Computed values

crystal	symmetry	system	theory	remark	result	experiment
Nb-Ta-Mo compound NbTaMo7	Fmm2	-	DFT (r2SCAN)	-	cell volume per atom 16.1 Å^3/atom	-
Ag-Cu compound AgCu6	I4/mmm	Li(Ag), 1 in 5	hybrid DFT (HSE06)	-	average DOS within approximately ±0.4 eV of the Fermi level 0.229 states/eV per atom	-
Rb4SSe	R-3m	Cs(Rb) (10-fold site), 1 in 16	B3PW91	-	calculated widest band gap in the vicinity of the Fermi level 3.254 eV; calculated gap between the highest occupied and lowest unoccupied levels 3.254 eV	-
BiF2Cl	Cmcm	(001) facet, 14.3 Å film	HSEsol	-	calculated bandgap energy 4.42 eV	-
Y-Al compound YAl	Cmcm	(001) facet, 11.0 Å film	DFT-PBEsol	-	surface formation energy 1.25 J m-2	-
Pb7HgTe8	Pmmm	Sb substituting for Te (site 1 of 5), 1 in 16	DFT-PBEsol	-	substitutional energy 1.18 eV	-
Sr-Pd-Zn compound Sr2Pd2Zn3	C2/m	neutral V(Zn) (4-fold site), 28-atom cell	hybrid DFT (HSE06)	-	average DOS within approximately ±0.4 eV of the Fermi level 0.379 states/eV per atom	-
Ba-Sr compound BaSr	-	thin (001)-oriented layer, about 10 Å thick, with Eu for the outermost Sr	DFT-PBEsol	-	mean nearest-neighbor separation 4.093 Å; thickness d from the bottommost to the topmost atom 7.388 Å; substituent–host nearest-neighbor distance in the film 4.055 Å	-
Yb-Cu-Al compound YbCu4Al8	Immm	-	r²SCAN+SOC	-	average DOS within approximately ±0.4 eV of the Fermi level 0.686 states/eV per atom	-
gadolinium lanthanum oxide (GdLa2O3)	P-3m1	(10-10) facet, 9.2 Å film	DFT-PBEsol	-	mean nearest-neighbor separation 2.359 Å; separation of the film's two opposite outermost atomic planes 7.933 Å; minimum atomic pair distance r_min 2.179 Å	-
indium gallium phosphide (In4GaP5)	I-4	(100) facet, 9.1 Å film	hybrid DFT (HSE06)	-	mean nearest-neighbor separation 2.469 Å; separation of the film's two opposite outermost atomic planes 8.867 Å; minimum atomic pair distance r_min 2.273 Å	-
titanium tin oxide (TiSnO4)	I41md	-	DFT (r2SCAN)	-	cell volume per atom 11.3 Å^3/atom	-
ruthenium oxide (RuO2)	C2/m	(110) facet, 9.0 Å film	DFT (r2SCAN)	-	WF 4.68 eV	RuO2 (P42/mnm): work function 4.95 eV (uniformly oxidised above 600 C)
Hf4Mn2Ir4NiPtAl4	I-42m	-	DFT (r2SCAN)	-	average DOS within approximately ±0.4 eV of the Fermi level 0.400 states/eV per atom; E_mix (ref. Hf2MnIr2NiAl2 and Hf2MnIr2PtAl2, both P-4m2) -0.307 meV per atom	-
radium magnesium fluoride (Ra2MgF6)	I4/mmm	(100) facet, 8.2 Å film	hybrid DFT (HSE06)	-	mean nearest-neighbor separation 2.239 Å; separation of the film's two opposite outermost atomic planes 6.777 Å; minimum atomic pair distance r_min 1.899 Å	-
H4CdCN2OCl2	P-1	Se(Cl) (2-fold site), 1 in 8	r²SCAN+D3(BJ)	-	substitutional energy 2.88 eV	-
Ba-Ca-Au compound Ba2CaAu	P4/mmm	Zn(Au), 1 in 8	TM	doubtful: it includes the strain energy of another functional's geometry	substitutional energy 1.01 eV	-
Zr-Mn-Sn compound Zr6MnSn2	P-62m	neutral Zr(Sn), 27-atom cell	DFT (LDA)	-	average DOS within approximately ±0.4 eV of the Fermi level 1.102 states/eV per atom	-
Ti-Au-Zn-Ga compound TiAuZnGa	Pmmm	neutral V(Au), 32-atom cell, from the pure elements	BEEF-vdW	doubtful: it includes the strain energy of another functional's geometry	defect formation enthalpy ΔH_f 1.38 eV	-
La-Au-Ga compound LaAuGa2	R-3m	-	optB86b-vdW	-	average DOS within approximately ±0.4 eV of the Fermi level 0.481 states/eV per atom	-
Ta-Co-Al compound TaCo4Al3	I4/mmm	(100) facet, 10.2 Å film	hybrid DFT (HSE06)	-	average DOS within approximately ±0.2 eV of the Fermi level 0.241 states/eV per atom; near-E_F spin polarization -1.53 %; max. atomic spin moment m_s 1.547 μ_B	-
P4Se3S3	P21	-	PBE0-1/3	doubtful: it includes the strain energy of another functional's geometry	E_mix (ref. P2S3 and P2Se3, both P21/c) 2.074 meV per atom	-
TaW2Mo8	C2/m	(110) surface, 12.4 Å film	DFT (r2SCAN)	-	average DOS within approximately ±0.2 eV of the Fermi level 0.684 states/eV per atom	-
Ir-Cu compound IrCu3	P4/nmm	(100) facet, 5.4 Å film	DFT-PBEsol	-	surface formation energy 2.21 J m-2	-